First-principles data

## Ga-doped wurtzite Al0.83Sc0.17N with Ga on 8.33% of cation sites, 0 GPa, Al36Sc8Ga4N48 quasirandom supercell, single configuration
HSE06 results
remark: the same calculation in r2SCAN+rVV10 missed its lab check
thickness-extensional coupling factor squared, k_t²: 11.3 %

## La-doped wurtzite AlN with La on 33.3% of cation sites, (0001) epitaxial film, +2% biaxial strain, alloy modeled by one Al32La16N48 SQS
PBEsol results
remark: the same calculation in r2SCAN+rVV10 missed its lab check
thickness-extensional coupling factor squared, k_t²: 5.8 %

## wurtzite-structure AlN with 6.25% cation-site occupancy by germanium and 2.08% charge-compensating metal-site vacancies, 0 GPa, Al44Ge3N48 quasirandom supercell, single configuration
PBEsol results
remark: the same calculation in r2SCAN+rVV10 missed its lab check
thickness-extensional coupling factor squared, k_t²: 7.8 %

## Lu-doped wurtzite AlN with Lu on 8.33% of cation sites, (0001) epitaxial film, -1% biaxial strain, alloy modeled by one Al44Lu4N48 SQS
r2SCAN results
remark: the same calculation in r2SCAN+rVV10 missed its lab check
thickness-extensional coupling factor squared, k_t²: 6.4 %

## wurtzite GaN with Zn on 8.33% of the cation sites and Hf on 8.33% of the cation sites, stress-free, one quasi-random Ga40Zn4Hf4N48 cell
r2SCAN results
remark: not checked against measurements
thickness-extensional coupling factor squared, k_t²: 3.2 %

## Al-doped wurtzite Ga0.75Sc0.25N with Al on 33.3% of cation sites, 0 GPa, Ga20Al16Sc12N48 quasirandom supercell, single configuration
HSE06 results
remark: not checked against measurements
thickness-extensional coupling factor squared, k_t²: 10.3 %

## Y-doped wurtzite GaN with Y on 8.33% of cation sites, (0001) epitaxial film, +2% biaxial strain, alloy modeled by one Ga44Y4N48 SQS
r2SCAN+rVV10 results
remark: not checked against measurements
thickness-extensional coupling factor squared, k_t²: 5.8 %

## wurtzite Al0.67Sc0.33N with Zn on 2.08% of the cation sites and Ti on 2.08% of the cation sites, stress-free, one quasi-random Al30Sc16TiZnN48 cell
HSE06 results
remark: the same calculation in r2SCAN+rVV10 missed its lab check
thickness-extensional coupling factor squared, k_t²: 22.9 %

## Y-doped wurtzite Al0.75Sc0.25N with Y on 16.7% of cation sites, (0001) epitaxial film, -3% biaxial strain, alloy modeled by one Al28Sc12Y8N48 SQS
LDA results
remark: the same calculation in r2SCAN+rVV10 missed its lab check
thickness-extensional coupling factor squared, k_t²: 12.3 %

## Zn/Zr co-substituted wurtzite AlN with cation-site fractions of 16.7% Zn and 16.7% Zr, (0001) epitaxial film, -1% biaxial strain, alloy modeled by one Al32Zn8Zr8N48 SQS
LDA results
remark: the same calculation in r2SCAN+rVV10 missed its lab check
thickness-extensional coupling factor squared, k_t²: 10.5 %

## Mg/Ge co-substituted wurtzite GaN with cation-site fractions of 12.5% Mg and 12.5% Ge, 0 GPa, Ga36Mg6Ge6N48 quasirandom supercell, single configuration
LDA results
remark: not checked against measurements
thickness-extensional coupling factor squared, k_t²: 2.3 %

## wurtzite-phase Al0.67Sc0.33N in which 2.08% of the anions are replaced by carbon and 2.08% by oxygen, 0 GPa, Al32Sc16CN46O quasirandom supercell, single configuration
LDA results
remark: the same calculation in r2SCAN+rVV10 missed its lab check
thickness-extensional coupling factor squared, k_t²: 25.6 %

## wurtzite AlN with Lu on 4.17% of the cation sites, stress-free, one quasi-random Al46Lu2N48 cell
PBEsol results
remark: the same calculation in r2SCAN+rVV10 missed its lab check
thickness-extensional coupling factor squared, k_t²: 8.5 %

## Ca/Si co-substituted wurtzite AlN with cation-site fractions of 12.5% Ca and 12.5% Si, 0 GPa, Al36Ca6Si6N48 quasirandom supercell, single configuration
LDA results
remark: the same calculation in r2SCAN+rVV10 missed its lab check
thickness-extensional coupling factor squared, k_t²: 8.1 %

## Zn/Zr co-substituted wurtzite AlN with cation-site fractions of 25% Zn and 25% Zr, 0 GPa, Al24Zn12Zr12N48 quasirandom supercell, single configuration
PBEsol results
remark: the same calculation in r2SCAN+rVV10 missed its lab check
thickness-extensional coupling factor squared, k_t²: 19.9 %

## wurtzite-structure AlN with 6.25% cation-site occupancy by silicon and 2.08% charge-compensating metal-site vacancies, 0 GPa, Al44Si3N48 quasirandom supercell, single configuration
HSE06 results
remark: the same calculation in r2SCAN+rVV10 missed its lab check
thickness-extensional coupling factor squared, k_t²: 7.1 %

## wurtzite ZnO with Li on 25% of the cation sites and Sc on 25% of the cation sites, stress-free, one quasi-random Zn24Li12Sc12O48 cell
r2SCAN+rVV10 results
remark: not checked against measurements
thickness-extensional coupling factor squared, k_t²: 44.3 %